Computed values

When FeBiB2O6 in R-3, rhombohedral is calculated with HSE06 hybrid DFT (remark: not the ground state; without LO-TO splitting), the highest-frequency Γ mode without LO–TO splitting is 1256 cm^-1. When SnPtS2Te2 in P3m1 is calculated with rVV10, the length of lattice vector a is 3.961 Å, the c-axis length is 11.32 Å, the mass per unit volume is 6.838 g/cm3 and the average nearest-neighbor distance is 2.710 Å.